Calculated properties

r2SCAN+rVV10 + transition-state theory with a kT/h prefactor gives a regular Si-Ge bond near the interface of SiO2 on Ge(001) (0.2 Å into the amorphous SiO2 from interface 2, total charge 0, reaction: Si-Ge + H2O → Si-OH + H-Ge) (remark: one path at one site in one model; not checked against measurements) a log10 kf (kf in s⁻¹, ZPE-corrected) at 125 °C of 2.1, a log10 kf (kf in s⁻¹, ZPE-corrected) at 400 °C of 6.8, a base-10 logarithm of the reverse rate constant (s⁻¹) including zero-point energy at 125 °C of 0.3 and a base-10 logarithm of the reverse rate constant (s⁻¹) including zero-point energy at 400 °C of 5.7.
r2SCAN+rVV10 + transition-state theory with a kT/h prefactor predicts that a Si dangling bond (backed by two Si and one Ge, a model of the Pb1 centre) near the interface of SiO2 on fully strained Si0.75Ge0.25(001) (a∥ = a_Si) (1.0 Å into the Si0.75Ge0.25 from interface 1, total charge 0, reaction: Si-F + H2O → Si-OH + HF) (remark: one path at one site in one model; a higher saddle may be missing; not checked against measurements) has a log10 kf (kf in s⁻¹, ZPE-corrected) at 125 °C of -4.8, a log10 kf (kf in s⁻¹, ZPE-corrected) at 400 °C of 2.7, a base-10 logarithm of the reverse rate constant (s⁻¹) including zero-point energy at 125 °C of -0.2 and a base-10 logarithm of the reverse rate constant (s⁻¹) including zero-point energy at 400 °C of 5.4.